Calculated properties

crystal; system; functional; remark; result
gaseous VOBr3; name: tribromooxovanadium; binary-encounter-Bethe (BEB) theory on Hartree-Fock orbitals with an ωB97M-V threshold; "not checked against measurements; Hartree-Fock's electronic state may differ from DFT's"; "peak electron-impact total ionization cross section (TICS) 14.7 Å²; energy of the electron-impact ionisation cross-section maximum 71 eV"
Si(111), with one CH3 on each top Si atom; recoil ejection of Si(CH3) from the surface, Si(CH3) recoiling as a unit along the outward normal, bound to the surface by 3 Si–Si bonds, its Si initially 2.30 Å below the uppermost atom, 1.15 nm² supercell at 0 K; r²SCAN molecular dynamics; not checked against measurements; "estimated outward translational kinetic energy of emitted Si(CH3) far from the surface, given a recoil of 8.971 eV 0.44 eV; estimated outward translational kinetic energy of emitted Si(CH3) far from the surface, given a recoil of 9.606 eV 1.15 eV"
aqueous [Si(C6H5O)(OH)3]; "tetrahedral, singlet, ligand bound by 1 phenolic O; ligand, in any protonation state: phenolate"; ωB97M-V/SMD//B3LYP-D4 with no outer waters; -; "net atomic charge of silicon from intrinsic atomic orbitals 1.96 e; intrinsic atomic orbital charge on the phenolate ligand -0.51 e; average OH ligand charge (IAO) -0.48 e; most positive H atomic charge (IAO) 0.429 e"
electron-impact fragmentation of SnH2(PH3) gas into the anion SnH2⁻ and the cation PH3⁺; -; PBE0-D3(BJ)//ωB97X-D3(BJ); not checked against measurements; thermodynamic threshold (T = 0 K) 9.21 eV
CoSi2(111) without adsorbates, its outer trilayer consisting of one Co plane between two Si planes; "Cl atom (bonded to Si and Co of the surface; one of 2 alike) of reacted SOCl2 (split into OS (on Co and Si) and 2 × Cl (on Co and Si)), adsorbed at an areal density of 0.91/nm²"; r²SCAN+rVV10; other products may be lower; "Cl–Si(surf) bond length 2.18 Å; Cl–Co(surf) bond length 2.38 Å; height h above the top non-H atom of the adsorbate-free slab 1.7 Å"
zeta-Nb2O5; As replacing Nb; r²SCAN with HSE06 band edges; "the carriers may be the host's own; a charge may not be stable; the host's gap is unsure; the carriers probably lie mostly on the host's atoms"; "ε(4+/0) − Ev 1.00 eV; Ec − ε(4+/0) 3.06 eV"
I2 stacking fault on (0001) in a random wurtzite Ga0.75Sc0.25N alloy; unsegregated; r²SCAN; -; dilatation normal to the fault 0.078 Å
a regular Ga-O bond near the interface of amorphous Al2O3 on amorphous InGa3Zn2O8; 0.9 Å into the amorphous InGa3Zn2O8 from interface 2, total charge 0, reaction: Ga-O + H2O → Ga-OH + H-O; r²SCAN; "one path at one site in one model; not checked against measurements"; "apparent reaction barrier measured from the isolated neutral site and gaseous H2O 0.89 eV; energy of the final state with respect to the neutral site plus free H2O 0.08 eV"
bare Cu(100); ordered monolayer of the carboxylic acid C12H24O2 (R-COOH → RCOO* + ½ H2, R = undecyl), 5.26 molecules per nm², 2 per cell; rev-vdW-DF2; "this kind of calculation missed its lab check; such changes were mostly too negative"; work function shift relative to the uncoated surface -0.92 eV
Ti(CH3)2Cl2* → Ti(CH3)Cl2* + CH3* on Al-terminated γ-TiAl(110); -; RPBE//rev-vdW-DF2; "this method puts whole depositions too far uphill; may include the slab's own magnetism"; energy change of the surface reaction, each species adsorbed on its own 0.12 eV
Cl atom loss from gaseous PHCl2 to form PHCl; -; r²SCAN-D4//ωB97X-D3(BJ); not checked against measurements; bond cleavage energy at 0 K 3.28 eV
SiH(NMe2)3 adsorbed on hydroxylated monoclinic ZrO2(-111), with 4.5 bridging OH per nm²; coverage 0.75 per nm², intact; r²SCAN+rVV10; "not checked against measurements; a bond of the surface opens"; adsorption energy (negative if bound) -1.33 eV